Simulation summary

B at the Ir(111)/TiN(001) coincidence interface, preferred site, area per solute 1.02 nm², surface cell ratio 16:11, relative rotation 4.3°, residual TiN strain 3.6% / 0.3% | DFT (r2SCAN) (remark: an idealized interface, with no sites tried inside the TiN) | nearest N neighbor distance of the B solute: 1.42 Å | Bader charge of the boron solute: 0.95 e | atomic volume of the B solute (Voronoi): 8.9 Å^3